According to PBEsol, AlRuBiLaO6 (#146) (at 6 gigapascals) has a density of states N(E) averaged over approximately E_F ± 0.2 eV of 0.432 states/eV per atom, a spin polarization around the Fermi energy of -81.67 % and a highest spin moment of any atom of 0.597 μB.